| compound | symmetry | method | remark | dissociative adsorption barrier of gas-phase H2 (MLIP, on MLIP-relaxed structures) [eV] |
|---|---|---|---|---|
| (1 1 -1)-oriented monoclinic AlIr2Ca2 surface | C2/c | PET-MAD, on structures that it relaxed and DFT didn't | on (11−1) | 0.00 |